1. ZnAlSbSe [R3m]: PBEsol+U lowest optical phonon at the zone centre (negative if imaginary) 49.12 cm⁻¹
2. ZnO [P3m1, no. 156], uniaxial strain ∥ [11$\bar{2}$0]: +1.2%: r2SCAN mean electron effective mass 0.18 m_e; vs experiment: unstrained ZnO (wurtzite, P63mc): electron mass 0.27 m_e
3. Cr$_2$MnGeSe$_6$ [R3, no. 146]: MACE-MPA-0 (machine-learned potential) (remark: without LO-TO splitting) highest zone-center phonon frequency 204 cm-1
4. NbNaO$_3$ [P4mm, no. 99], [001]–[110] shear strain: +3.6%: PBEsol theoretical band gap 1.94 eV; vs experiment: unstrained NbNaO3 (Pbcm): band gap 3.4 eV (approximate typical value)
5. ordered SnS$_{1.5}$Se$_{0.5}$ [C2/m, no. 12]: r²SCAN+D3(BJ) energy relative to the P-1 order -0.708 meV/atom
6. SnIrCoMg [F$\bar{4}$3m, no. 216], (110) biaxial strain, ε = -1.5%: MACE-MPA-0 (machine-learned potential) energy relative to the unstrained cell 5.988 meV/atom, mean in-plane stress, positive in tension -4.334 GPa
7. cubic perovskite TiCaO$_3$: HSEsol theoretical band gap 3.29 eV; vs experiment: TiCaO3 (Pnma): band gap 3.6 eV (approximate)
8. TiMnAgS$_4$ [Imma, no. 74]: PBEsol density of states within about 0.4 eV of the Fermi level 0.495 states/eV per atom, largest spin moment on one atom 3.005 μB